Simulation summary

When SnHg2ZnTe4 (P-4m2) is calculated with HSE, the density ρ is 6.303 g/cm^3, the average nearest-neighbour interatomic distance is 2.821 angstrom, the a-axis lattice constant is 4.593 angstrom, the cell parameter along the c axis is 13.68 angstrom and the average Sn-site bond length (4 nearest neighbors) is 3.094 angstrom.